| formula | space group | case | functional | mean atomic volume [Å^3/atom] |
|---|---|---|---|---|
| Co3CuAl2 | P4mm, tetragonal | +3% biaxial strain in the (001) plane | OFR2 | 11.6 |